Calculated properties

YbRh6As4 (P-6m2) by r2SCAN => site moments (Yb) 0.14 μB
AgPu4O12 (C2/m, no. 12) by r2SCAN => site moments (Ag) -0.04 μB
Li6CrH8 (Fm-3m) by r2SCAN => site moments (Cr) 2.62 μB
Mg30SnVO32 (P4/mmm, no. 123) by r²SCAN+U => site moments (V) 2.23 μB